Formula	Space group	Method	Remark	Mixing energy relative to Hg$_2$SnGeAs$_4$ and Hg$_2$SnGeP$_4$ in the I$\bar{4}$ structure [meV/atom]
ordered HgSn$_{0.5}$Ge$_{0.5}$As$_{0.5}$P$_{1.5}$	P1	HSE06	doubtful: it includes the strain energy of another functional's geometry	4.358